optB86b-vdW gives a 4-layer stack of MoSi2N4 in AbBcBbA BcCaCcB AbBcBbA BcCaCcB stacking (stacking sequence read from the bottom up, capital letters denote anions) (remark: not checked against measurements; this method probably binds layers somewhat too strongly) a binding energy per interface between layers of 26.88 meV/Å^2.
optB86b-vdW predicts that a 6-layer stack of BN in Ab Bc Ca Ab Bc Ab stacking (stacking sequence read from the bottom up, capital letters denote anions) (remark: not checked against measurements; this method probably binds layers somewhat too strongly) has a binding energy per interface between layers of 25.64 meV/Å^2.
rev-vdW-DF2 gives monolayer boron phosphide on a polar monolayer of α-In2Se3-type Ga2Se3 (2×2 on √3×√3 cells, rotated by 30°, the polar layer strained to fit, the polar layer's dipole away from boron phosphide, which lies on its sixfold side) (remark: not checked against measurements; sensitive to the choice of valence shells) an interlayer adhesion energy of 16.52 meV/Å^2 and an interlayer gap Δz between the interfacial atomic planes of 3.580 Å.
rev-vdW-DF2 predicts that the AbA BcB CbC BaB polytype of 4-layer WSe<sub>2</sub> (stacking sequence read from the bottom up, capital letters denote anions) (remark: not checked against measurements; sensitive to the choice of valence shells) has a binding energy per interface between layers of 22.65 meV/Å^2.
optB86b-vdW predicts that a bilayer of H-WSeTe (Se-W-Te from the bottom) sliding from AbA BaB to AbA CbC stacking (stacking sequence read from the bottom up, capital letters denote anions) (remark: not checked against measurements; sensitive to the choice of valence shells) has a layer-layer binding energy in the AbA BaB registry of 25.99 meV/Å^2, an interlayer slip barrier from AbA BaB stacking of 37.12 meV per unit cell, a sliding energy barrier per unit area from AbA BaB stacking of 3.685 meV/Å^2, an activation barrier E<sub>a</sub> along the sliding path from AbA CbC stacking of 2.73 meV per unit cell and a maximum interlayer shear stress τ<sub>max</sub> (from AbA BaB stacking) of 706 MPa.
optB86b-vdW gives a bilayer of CdI<sub>2</sub>-prototype PbCl<sub>2</sub> with antiparallel layers sliding from the AbC AcB to the AbC BaC stacking (stacking sequence read from the bottom up, capital letters denote anions) (remark: not checked against measurements; this method probably binds layers somewhat too strongly) an interlayer adhesion energy of 14.08 meV/Å^2, an activation energy for interlayer sliding of 27.08 meV per unit cell and an activation energy per unit area for layer sliding of 1.702 meV/Å^2.
rev-vdW-DF2 gives a bilayer of GaSe-type GaInS2 (S-Ga-In-S from the bottom) on ZrS2 sliding from AbC AbbA to AbC BccB stacking (stacking listed bottom to top, anions in uppercase, layers strained to a common in-plane lattice constant) (remark: not checked against measurements; this method probably binds layers somewhat too strongly) an interlayer binding energy (in AbC AbbA stacking) of 17.57 meV/Å², a sliding energy barrier per cell from AbC AbbA stacking of 24.83 meV per unit cell, an activation energy for interlayer sliding per unit area from AbC AbbA stacking of 2.099 meV/Å^2 and a ΔE<sub>s</sub> per unit cell, starting from AbC BccB stacking of 6.78 meV per unit cell.
rev-vdW-DF2 gives a 5-layer stack of MoS2 in AbA BcB CbC BcB CbC stacking (sites lettered from the bottom, anions in capitals) (remark: not checked against measurements; this method probably binds layers somewhat too strongly) a binding energy per interface between layers of 22.74 meV/Å^2.
rev-vdW-DF2 predicts that polar α-In<sub>2</sub>Se<sub>3</sub>-type monolayer Ga<sub>2</sub>Te<sub>3</sub> carrying a H-MoTe<sub>2</sub> monolayer on top (2×2 on √3×√3 cells, rotated by 30°, the polar layer strained to fit, the polar layer's dipole towards H-MoTe2, which lies on its fourfold side) (remark: not checked against measurements; rough, as the gap is nearly or fully closed; sensitive to the choice of valence shells) has an interlayer adhesion energy of 15.60 meV/Å^2 and an interlayer gap Δz between the interfacial atomic planes of 3.760 Å.
optB86b-vdW predicts that a bilayer of H-MoSTe (Te-Mo-S from the bottom) on H-MoSTe (S-Mo-Te from the bottom) sliding from AbA BaB to AbA CbC stacking (stacking sequence read from the bottom up, capital letters denote anions) (remark: not checked against measurements; sensitive to the choice of valence shells) has a layer-layer binding energy in the AbA BaB registry of 26.66 meV/Å^2, an interlayer slip barrier from AbA BaB stacking of 50.61 meV per unit cell, a sliding energy barrier per unit area from AbA BaB stacking of 5.242 meV/Å^2, an activation barrier E<sub>a</sub> along the sliding path from AbA CbC stacking of 0.29 meV per unit cell and a maximum interlayer shear stress τ<sub>max</sub> (from AbA BaB stacking) of 928 MPa.
LDA gives a stack of α-In2Se3 (fourfold side up), α-In2Se3 (fourfold side down) and α-In2Se3 (fourfold side down) (bottom to top) in AcBbA CaAbC BcCaB stacking (stacking sequence read from the bottom up, capital letters denote anions) (remark: not checked against measurements; rough, as the gap is nearly or fully closed; the LDA lacks long-range dispersion) a binding energy per interface between layers of 10.65 meV/Å^2.